formula & space group & case & method & result \\
\hline
orthorhombic SnGe$_5$ & Imm2 & (010)-plane biaxial strain: +3% & r2SCAN & electronic density of states near the Fermi level (within about 0.2 eV) 0.034 states/eV per atom; ΔE vs. the undeformed cell 19.56 meV per atom; average of the two in-plane principal stresses (tension taken as positive) 3.967 GPa \\
trigonal VZrPtS$_6$ & P3m1 & lattice parameters set to HfZrPtS$_6$ values & HSE06+D3(BJ) & electronic density of states near the Fermi level (within about 0.2 eV) 0.043 states/eV per atom; spin polarization around the Fermi energy 62.76 %; largest on-site spin moment 1.197 Bohr magnetons \\